We ran HSE06 on a neutral P vacancy in hexagonal La2Ni2SbP (P-6m2, No. 187) (supercell of 24 atoms) and found that its N(E) within ~0.4 eV of E_F is 0.440 states/eV per atom. When Pb on the Tl site in cubic Rb2NaTlF6 (Fm-3m, No. 225) (sublattice concentration 1/4) is calculated with HSE12s, the calculated HOMO-LUMO gap is 1.516 eV, the total spin magnetic moment of the cell is 1 μB and the highest spin magnetic moment among all atomic sites is 0.266 μB. We ran PBEsol on tetragonal SrAg3Ga (100) (I4mm, No. 107) (4.7 Å thick) and found that its N(E) within ~0.2 eV of E_F is 0.509 states/eV per atom. We ran PBEsol on a neutral Ba vacancy (site 1 of 2) in Ba3Nb2TiO9 (P-3m1) (30-atom cell) and found that its N(E) within ~0.4 eV of E_F is 0.182 states/eV per atom. We ran mBEEF on the (100) surface of Ca2LaIr (Pnma) (3.8 Å film) (remark: doubtful: it includes the strain energy of another functional's geometry) and found that its surface energy per unit area is 0.6 J/m^2. When monoclinic Y3BiTe2 (010) (C2/m, No. 12) (13.0 Å thick) is calculated with r²SCAN+SOC, the workfunction is 2.9 eV. When Si on the Nb site in fergusonite YNbO4 (C2/c, No. 15) (sublattice concentration 1/4) is calculated with r2SCAN, the total spin magnetic moment of the cell is 1 μB and the highest spin magnetic moment among all atomic sites is 0.161 μB. When a (110)-oriented film of ScPtAgIn (~12 Å thick, outermost Ag replaced by Hg) is calculated with MS0, the workfunction is 4.3 eV. We ran HSE06 on neutral interstitial As in trigonal SrCaAg2As2 (P-3m1, No. 164) (24-atom host supercell, chemical potentials taken from the elemental phases) (remark: doubtful: it includes the strain energy of another functional's geometry) and found that its E_form is 2.1 eV. We ran PET-OMat-S (machine-learned potential) on hexagonal Ti3Co2Ga3 (P-62m, No. 189) and found that its incompressibility is 130 GPa. We ran r2SCAN on I on the Br site (next to 2 Th) in a sheet of SrThBr6 (sublattice concentration 1/24) and found that its ΔE_sub is 0.7 eV. Measurements on bulk CdBr2 (R-3m) find a band gap of 4.5 eV. We ran HSE06@PBE on a 2D form of CdCl2-type CdBr2 (layer count 3) and found that its calculated min. direct gap is 4.076 eV.